Ag2WSe4 (I-42m), sheet, 1 layer by DFT-HSE06 -> computed lowest direct bandgap 2.060 eV, orientationally averaged effective hole mass (harmonic average) 0.441 mₑ
IrSiTe(100) surface (P2₁/c), thickness t = 17.3 Å by TASK -> computed lowest direct bandgap 1.030 eV
CoPSe(010) surface (Pca2₁), thickness t = 11.1 Å by r2SCAN+rVV10 -> EA 4.69 eV
CoAlGe (P4/nmm), substitutional Si impurity at the Ge site, 1 of 8 replaced by SevenNet-0 (machine-learned potential) -> energy of substitution -0.36 eV
Ba₂Cu₂BiS₅(010) surface (C2/m), thickness t = 4.0 Å by optB88-vdW (remark: doubtful: it includes the strain energy of another functional's geometry) -> surface energy per unit area 0.54 J m-2
Sr7Ag3 (P63mc), In substituting for Ag, 1 in 12 by optPBE-vdW -> N(E) within ~0.4 eV of EF 0.919 states/eV per atom
CdHg₆ZnSe₈ (P4̄2m), neutral Hg vacancy defect (site 3 of 3), 32-atom supercell by DFT-r2SCAN -> mean radial shift ⟨Δr⟩ of the defect's first neighbours (negative if inward) -0.238 angstrom, max. displacement of host atoms 0.241 angstrom
MnN (I4/mmm), Ga substituting for Mn, 1 in 16 by v2-sregTM -> N(E) within ~0.4 eV of EF 0.409 states/eV per atom, spin polarization ratio near the Fermi energy -5.13 %, total magnetization of the cell 3.401 Bohr magnetons, maximum spin magnetic moment on a single atom 3.156 Bohr magnetons
Ti2Pd2Au2InAl (P-4m2), neutral In-on-Al antisite, 32-atom cell by DFT-r2SCAN -> N(E) within ~0.4 eV of EF 0.545 states/eV per atom
ScHfRhZn (F4̄3m) by DFT-HSE06 -> N(E) within ~0.4 eV of EF 0.424 states/eV per atom
NbIrCo(112̄0) surface (P6₃/mmc), thickness t = 8.4 Å by DFT (LDA) -> N(E) within ~0.2 eV of EF 0.906 states/eV per atom
Ru3Ir2NiAl2 (P4/mmm), (110) surface, 7.7 Å film by DFT-HSE06 -> electron work function 5.06 eV
Mn₂Ga₂Si (P3̄m1) by rMS-RPBEl -> N(E) within ~0.2 eV of EF 0.485 states/eV per atom, spin polarization ratio near the Fermi energy -10.96 %, maximum spin magnetic moment on a single atom 2.300 Bohr magnetons
CrPd₂Au₆(001) surface (C2/m), thickness t = 12.1 Å by TM (remark: not the ground state) -> N(E) within ~0.2 eV of EF 0.511 states/eV per atom, spin polarization ratio near the Fermi energy 35.67 %, maximum spin magnetic moment on a single atom 3.487 Bohr magnetons
VSn2S2Se4 (Cm) by TM -> total magnetic moment per atom 0.11 μB/atom
Sn₃SiGe₄C₈ (Fmm2) by DFT-PBEsol -> atomic volume 13.1 Å³ per atom
BeY₃CrS₇ (P6₃), substitutional Br impurity at the S site (site 2 of 3), 1 of 14 replaced by DFT-PBEsol (remark: not the ground state; doubtful: the moment doesn't fit the electron count, so bands are partly filled on this k-mesh) -> computed width of the largest electronic gap close to EF 0.212 eV, computed occupied-unoccupied gap 0.000 eV
InCr₄NiSe₈ (F4̄3m), neutral Cr vacancy defect, 28-atom supercell, elemental reference states by DFT-PBEsol (remark: doubtful) -> formation energy E_f 1.57 eV
ScNi7 (P-6m2), neutral Ni vacancy (site 2 of 3), 24-atom cell, Sc-rich by rMS-RPBEl (remark: doubtful: it includes the strain energy of another functional's geometry) -> formation energy E_f 0.90 eV
Ta₆Nb₂CN₃ (P2/m), neutral Ta vacancy defect (site 2 of 3), 24-atom supercell by r2SCAN+D3(BJ)-ATM -> N(E) within ~0.4 eV of EF 0.395 states/eV per atom
Ba3In2Sn3 (Cmcm), Cd substituting for Sn (9-fold site), 16.7% Cd by DFT-r2SCAN -> N(E) within ~0.4 eV of EF 0.390 states/eV per atom
MgLaZn₂In (I4̄m2) by DFT-PBEsol -> K0 65 GPa
HgZnS₂(010) surface (Pmc2₁), thickness t = 6.9 Å by SevenNet-l3i5 (machine-learned potential) -> surface energy per unit area 0.18 J m-2
FeGe₂, (100) slab, approximately 9 Å thick, with Si on the outermost Ge sites by DFT-PBEsol -> average nearest-neighbor distance 2.346 angstrom, out-of-plane distance between the outermost atoms 7.214 angstrom, substituent–host NN distance in the slab 2.253 angstrom